Computed values

We ran ωB97M-V/C-PCM//B3LYP-D4 on the aqueous-phase attack of the HF2⁻ ion that cleaves the Si–N bond of Si(OH)3-NHSi(OH)3 (a cluster representing silicon nitride) (3 extra explicit H2O, [etchant] = 1 M, associative pathway) (remark: this method missed its lab check) and found that its G(reactant complex) − G(separated reactants) at 25 °C is 0.7 kJ mol⁻¹, its free energy of the Si–F bond-forming transition state TS1 relative to the isolated reactants at 25 °C is 47.5 kJ mol⁻¹, its ΔG of the adduct intermediate with respect to the separate reactants at 25 °C is -11.3 kJ mol⁻¹, its ΔG_TS2 relative to the free reactants (Si-N breaking, T = 25 °C) is -3.1 kJ mol⁻¹ and its free energy of the product complex with respect to the isolated reactants at 25 °C is -41.3 kJ mol⁻¹.
When the rupture of the Ge–H bond of the Ge model cluster GeH(GeH3)2–H by HF(aq) (direct mechanism with no adduct intermediate, 2 additional explicit waters, etchant concentration 1 mol/L) is calculated with ωB97M-V/SMD//B3LYP-D4 (remark: this method missed its lab check), the G(reactant complex) − G(separated reactants) at 25 °C is 25.9 kJ mol⁻¹, the ΔG(separated reactants → TS) at 25 °C for Ge–H rupture accompanied by Ge–F formation and H transfer is 153.7 kJ mol⁻¹ and the free energy of the product complex with respect to the isolated reactants at 25 °C is 15.6 kJ mol⁻¹.
When Si–H bond rupture in aqueous medium with F⁻ as the etching species (SiGe represented by the cluster SiH(GeH3)2–H) (3 extra explicit H2O, [etchant] = 1 M, associative pathway) is calculated with ωB97M-V/C-PCM//B3LYP-D4 (remark: this method missed its lab check), the G(reactant complex) − G(separated reactants) at 25 °C is 45.4 kJ mol⁻¹, the free energy of the Si–F bond-forming transition state TS1 relative to the isolated reactants at 25 °C is 46.0 kJ mol⁻¹, the ΔG of the adduct intermediate with respect to the separate reactants at 25 °C is 37.6 kJ mol⁻¹, the ΔG‡ of TS2 (Si–H scission with H transfer, 25 °C) measured from the separated reactants is 119.6 kJ mol⁻¹ and the free energy of the product complex with respect to the isolated reactants at 25 °C is -29.4 kJ mol⁻¹.
When the Si(GeH3)F2-GeH3 + HO2⁻ reaction in aqueous solution (Si–Ge bond oxidation, SiGe cluster model) (3 additional explicit water molecules, 1 M etchant, stepwise oxidation) is calculated with LC-ωPBE-D3(BJ)/SMD//B3LYP-D4 (remark: this method missed its lab check), the G(reactant complex) − G(separated reactants) at 25 °C is 27.2 kJ mol⁻¹, the ΔG of the adduct intermediate with respect to the separate reactants at 25 °C is -36.6 kJ mol⁻¹, the relative free energy ΔG of transition state 2 (H transfer accompanying Ge–O formation and rupture of Si–Ge and O–O) at 25 °C with the separated reactants taken as zero is 6.8 kJ mol⁻¹ and the free energy of the product complex with respect to the isolated reactants at 25 °C is -506.2 kJ mol⁻¹.
When the aqueous cleavage of the Si-O bond of SiF2-O in the ring SiF2O(SiH2O)4 (a cluster model of SiO2) by acid hydrolysis with H3O⁺ (3 further explicit waters, etchant at 1 mol/L, associative path) is calculated with r2SCAN-D4/SMD//B3LYP-D4 (remark: this method missed its lab check; probably too high, as the hydronium must stay beside the bond), the G(reactant complex) − G(separated reactants) at 25 °C is 36.1 kJ mol⁻¹, the free energy of the Si–O bond-forming transition state TS1 relative to the isolated reactants at 25 °C is 66.7 kJ mol⁻¹, the free energy of intermediate 1 (adduct) at 25 °C with respect to the separated reactants is 55.5 kJ mol⁻¹, the free energy of the hydrogen-transfer transition state TS2 with respect to the isolated reactants at 25 °C is 68.0 kJ mol⁻¹, the relative free energy at 25 °C of the adduct formed as the second intermediate, with the sum of the isolated reactants set to zero is 69.1 kJ mol⁻¹ and the TS3 free energy referenced to the free reactants (H transfer, 25 °C) is 71.6 kJ mol⁻¹.
We ran ωB97M-V/SMD//B3LYP-D4 on the aqueous cleavage of the Si-N bond of Si(NH2)2(OH)-NHSiH3 (a cluster model of silicon nitride) by NH2O⁻ (3 further explicit waters, etchant at 1 mol/L, associative path) (remark: this method missed its lab check) and found that its G(reactant complex) − G(separated reactants) at 25 °C is -10.8 kJ mol⁻¹, its free energy of the Si–O bond-forming transition state TS1 relative to the isolated reactants at 25 °C is 35.3 kJ mol⁻¹, its free energy of intermediate 1 (adduct) at 25 °C with respect to the separated reactants is 11.8 kJ mol⁻¹, its free energy of the hydrogen-transfer transition state TS2 with respect to the isolated reactants at 25 °C is 49.1 kJ mol⁻¹, its relative free energy at 25 °C of the adduct formed as the second intermediate, with the sum of the isolated reactants set to zero is 45.7 kJ mol⁻¹ and its free energy of the product complex with respect to the isolated reactants at 25 °C is -25.0 kJ mol⁻¹.
We ran r2SCAN-D4/SMD//B3LYP-D4 on the aqueous cleavage of the Ga-O bond of Ga(OH)F(H2O)-OGa(OH)2(H2O) (a cluster model of Ga2O3) by HF2⁻ (3 further explicit waters, etchant at 1 mol/L, a path on which the metal first binds the new group) (remark: this method missed its lab check; includes the metal's uptake of water; the metal may hold too few waters; forms with a further bridge, which can be much lower, were left out) and found that its G(reactant complex) − G(separated reactants) at 25 °C is -23.3 kJ mol⁻¹, its free energy of the Ga–F bond-forming transition state TS1 relative to the isolated reactants at 25 °C is -2.5 kJ mol⁻¹, its ΔG for forming the first intermediate, with the bond unbroken and a new non-water ligand on the metal, from the separate reactants at 25 °C is -51.3 kJ mol⁻¹, its ΔG_TS2 relative to the free reactants (Ga-F bond forming, T = 25 °C) is -24.8 kJ mol⁻¹, its relative Gibbs energy ΔG of INT2 (bond uncleaved, incoming non-water group bound to the metal, 25 °C, separated reactants as zero) is -66.2 kJ mol⁻¹ and its Gibbs energy ΔG of the Ga–O bond-breaking transition state TS3 at 25 °C referenced to infinitely separated reactants is -34.0 kJ mol⁻¹.
When the aqueous cleavage of the Si-N bond of Si(OH)3-N(SiH3)2 (a cluster model of silicon nitride) by NH2OH (by its O) (3 further explicit waters, etchant at 1 mol/L, associative path) is calculated with LC-ωPBE-D3(BJ)/SMD//B3LYP-D4 (remark: this method missed its lab check), the G(reactant complex) − G(separated reactants) at 25 °C is 16.1 kJ mol⁻¹, the free energy of the Si–O bond-forming transition state TS1 relative to the isolated reactants at 25 °C is 49.4 kJ mol⁻¹, the free energy of intermediate 1 (adduct) at 25 °C with respect to the separated reactants is 43.4 kJ mol⁻¹, the free energy of the hydrogen-transfer transition state TS2 with respect to the isolated reactants at 25 °C is 79.5 kJ mol⁻¹, the relative free energy at 25 °C of the adduct formed as the second intermediate, with the sum of the isolated reactants set to zero is 60.9 kJ mol⁻¹ and the free energy of the product complex with respect to the isolated reactants at 25 °C is 4.9 kJ mol⁻¹.
When the aqueous cleavage of the Si-Si bond of Si(OH)2-Si on an edge of a ten-atom cage cut from silicon and capped with H, as on a (100) face (a cluster model of silicon) by OH⁻ (3 further explicit waters, etchant at 1 mol/L, associative path) is calculated with LC-ωPBE-D3(BJ)/SMD//B3LYP-D4 (remark: this method missed its lab check), the G(reactant complex) − G(separated reactants) at 25 °C is -18.1 kJ mol⁻¹, the free energy of the Si–O bond-forming transition state TS1 relative to the isolated reactants at 25 °C is 47.6 kJ mol⁻¹, the free energy of intermediate 1 (adduct) at 25 °C with respect to the separated reactants is 18.4 kJ mol⁻¹, the G(INT2) − G(separated reactants) at 25 °C (bond broken, new group on the center) is -15.0 kJ mol⁻¹, the TS3 free energy referenced to the free reactants (H transfer, 25 °C) is -4.3 kJ mol⁻¹ and the free energy of the product complex with respect to the isolated reactants at 25 °C is -88.2 kJ mol⁻¹.
We ran ωB97M-V/SMD//B3LYP-D4 on the aqueous cleavage of the Si-Si bond of SiH2(OH)-SiH2CH3 (a cluster model of carbon-doped silicon) by OH⁻ (3 extra explicit H2O, [etchant] = 1 M, associative pathway) (remark: this method missed its lab check) and found that its G(reactant complex) − G(separated reactants) at 25 °C is -9.6 kJ mol⁻¹, its free energy of the Si–O bond-forming transition state TS1 relative to the isolated reactants at 25 °C is 42.8 kJ mol⁻¹, its ΔG of the adduct intermediate with respect to the separate reactants at 25 °C is 16.1 kJ mol⁻¹, its relative Gibbs free energy of transition state 2 at 25 °C (Si–Si bond cleavage and H transfer, separated reactants taken as zero) is 45.3 kJ mol⁻¹ and its free energy of the product complex with respect to the isolated reactants at 25 °C is -117.6 kJ mol⁻¹.
We ran ωB97M-V/C-PCM//B3LYP-D4 on the aqueous cleavage of the Si-N bond of Si(OH)3-NHSiH3 (a cluster model of silicon nitride) by water (helped by NH4⁺) (3 extra explicit H2O, [etchant] = 1 M, associative pathway) (remark: this method missed its lab check) and found that its G(reactant complex) − G(separated reactants) at 25 °C is 20.6 kJ mol⁻¹, its G(TS1) − G(separated reactants) for Si–O bond formation with H transfer at 25 °C is 74.7 kJ mol⁻¹, its free energy of intermediate 1 (adduct) at 25 °C with respect to the separated reactants is 67.4 kJ mol⁻¹, its G(TS2, 2 H transfers) − G(separated reactants) at 25 °C is 68.1 kJ mol⁻¹, its relative free energy at 25 °C of the adduct formed as the second intermediate, with the sum of the isolated reactants set to zero is 30.1 kJ mol⁻¹ and its Gibbs energy ΔG of the Si–N bond-breaking transition state TS3 at 25 °C referenced to infinitely separated reactants is 35.3 kJ mol⁻¹.
We ran PBE0-D3(BJ)/SMD//B3LYP-D4 on HF attack on a SiH(GeH3)2-GeH3 cluster representing SiGe with Si–Ge bond rupture in aqueous medium (3 extra explicit H2O, [etchant] = 1 M, associative pathway) (remark: this method missed its lab check) and found that its G(reactant complex) − G(separated reactants) at 25 °C is 27.5 kJ mol⁻¹, its free energy of intermediate 1 (adduct) at 25 °C with respect to the separated reactants is 82.3 kJ mol⁻¹, its Gibbs free energy ΔG at 25 °C of the second transition state, in which the Si–Ge bond breaks and H is transferred, referenced to infinitely separated reactants is 110.5 kJ mol⁻¹, its G(INT2) − G(separated reactants) at 25 °C (bond broken, new group on the center) is 102.6 kJ mol⁻¹ and its free energy of the product complex with respect to the isolated reactants at 25 °C is -4.9 kJ mol⁻¹.